Calculations on C4H10Se (P1, no. 1) (+1% (010) biaxial strain) with r2SCAN yield a calculated direct band gap of 3.975 eV.
With WC, we obtain for ordered Al0.5Ga0.5N (P3m1, no. 156) (P3m1 site ordering, fraction of unlike pairs = 25%) a calculated E_gap of 2.8 eV.